NbMoN2 [P3m1] by MACE-MPA-0 (machine-learned potential) → lowest optical phonon at the zone centre (negative if imaginary) 89.61 cm⁻¹
alpha-CdSO4 by DFT (r2SCAN) → lowest optical phonon at the zone centre (negative if imaginary) 63.87 cm⁻¹
Nb8Ni2AlSi [P422] by PET-OMat-S (machine-learned potential) → lowest optical phonon at the zone centre (negative if imaginary) 105.2 cm⁻¹
cubic perovskite SrTiO3, +0.8% biaxial strain in the (001) plane by DFT (PBE) → lowest optical phonon at the zone centre (negative if imaginary) -173.4 cm⁻¹, mean electronic relative permittivity 6.361 [lab value: unstrained SrTiO3 (perovskite, Pm-3m): electronic permittivity 5.2]